formula, system, theory, remark, result
"dried a-SiO₂ with strained, exposed Si sites and 1.4 free OH/nm²", "reaction O-H* + PCl3 → O-PCl2* + HCl, 1.45 nm² cell, gas at 10 Pa", transition-state theory on HSE06-D3(BJ)//r²SCAN+rVV10, r2SCAN+rVV10 missed its lab check on sticking probabilities; one patch of a glass that a learned potential made; the slab has a lower form; with estimated vibrations, "log10 of the net rate per site in s⁻¹, ignoring competing reactions (150 °C) -10.7; log10 of the net rate per site in s⁻¹, ignoring competing reactions (250 °C) -8.8; log10 of the net rate per site in s⁻¹, ignoring competing reactions (350 °C) -7.5; log10 of the net rate per site in s⁻¹, ignoring competing reactions (450 °C) -6.5"
bare Ru(0001), "reaction Ru(EtCp)2 → C14H17Ru* + H* (by C-H scission; Ru(EtCp)2 = bis(ethylcyclopentadienyl)ruthenium) at a full inhibitor layer of trichloro(propyl)silane (bound by Si(nPr)Cl3 → SiC3H7Cl* + 2 Cl*; 1.3 per nm²), less one molecule per cell,, 1.57 nm² cell, gas at 10 Pa", transition-state theory on rev-vdW-DF2//r²SCAN+rVV10, not checked against measurements; assumes that the H is carried off; with estimated vibrations, "log10 of the net rate per site in s⁻¹, ignoring competing reactions (150 °C) 4.2; log10 of the net rate per site in s⁻¹, ignoring competing reactions (250 °C) 4.1; log10 of the net rate per site in s⁻¹, ignoring competing reactions (350 °C) 4.1"
clean (110) facet of W, "reaction HfCl4 → HfCl3* + Cl* at a full inhibitor layer of (dimethylamino)trimethylsilane (bound by SiMe3(NMe2) → SiC5H14N* + ½ H2; 2.0 per nm²), less one molecule per cell,, 1.48 nm² cell, gas at 10 Pa", transition-state theory on r²SCAN+rVV10, "not checked against measurements; the product can fall back, so it assumes a further step that takes 1 s; with estimated vibrations", "log10 of the net rate per site in s⁻¹, ignoring competing reactions (150 °C) -2.4; log10 of the net rate per site in s⁻¹, ignoring competing reactions (250 °C) -1.9; log10 of the net rate per site in s⁻¹, ignoring competing reactions (350 °C) -1.5"
a-Si₃N₄ with an areal density of 4.3 per nm² for NH₂ and 4.3 per nm² for NH, "reaction C6H5S* + H2O → PhSH + OH* at a full inhibitor layer of benzenethiol (bound by PhSH + NH2* → C6H5S* + NH3; 3.4 per nm²), 1.16 nm² cell, gas at 10 Pa", transition-state theory on HSE06-D3(BJ)//r²SCAN+rVV10, r2SCAN+rVV10 missed its lab check on layers' densities and losses; its edge-sharing tetrahedra may be unusually reactive; one patch of a glass that a learned potential made; the loss may only thin the layer; the slab has a lower form, "log10 of the net rate per site in s⁻¹, ignoring competing reactions (150 °C) -11.9; log10 of the net rate per site in s⁻¹, ignoring competing reactions (250 °C) -9.5; log10 of the net rate per site in s⁻¹, ignoring competing reactions (350 °C) -7.8; log10 of the net rate per site in s⁻¹, ignoring competing reactions (450 °C) -6.6"
amorphous Al₂O₃ with 7.2 OH/nm², "reaction [C5H7O2]* + Mo(NtBu)2(NMe2)2 → NMe2* + [C5H7O2]Mo(NtBu)2(NMe2) (Mo(NtBu)2(NMe2)2 = bis(tert-butylimido)bis(dimethylamido)molybdenum) at a full inhibitor layer of acetylacetone (enol) (bound by Hacac + OH* → C5H7O2* + H2O; 3.6 per nm²), 1.11 nm² cell, gas at 10 Pa", transition-state theory on rev-vdW-DF2//r²SCAN+rVV10, "not checked against measurements; a lower path may exist; crowded by its periodic images; from a constrained structure, not a true saddle; one patch of a glass that a learned potential made; the final products' energy is unknown; the slab has a lower form; with estimated vibrations", "log10 of the net rate per site in s⁻¹, ignoring competing reactions (150 °C) -73.6; log10 of the net rate per site in s⁻¹, ignoring competing reactions (250 °C) -60.7; log10 of the net rate per site in s⁻¹, ignoring competing reactions (350 °C) -51.8"
amorphous HfO₂ with 6.7 OH/nm², "reaction O-H* + HfCp2Me2 → O-Hf(C5H5)Me2* + CpH (HfCp2Me2 = bis(cyclopentadienyl)dimethylhafnium) at a full inhibitor layer of (dimethylamino)trimethylsilane (bound by SiMe3(NMe2) + H* → SiC3H9* + C2H7N; 2.5 per nm²), 1.19 nm² cell, gas at 10 Pa", transition-state theory on ωB97M-V//r²SCAN+rVV10, "not checked against measurements; from a constrained structure, not a true saddle; one patch of a glass that a learned potential made; with estimated vibrations", "log10 of the net rate per site in s⁻¹, ignoring competing reactions (150 °C) -22.6; log10 of the net rate per site in s⁻¹, ignoring competing reactions (250 °C) -18.8; log10 of the net rate per site in s⁻¹, ignoring competing reactions (350 °C) -16.2"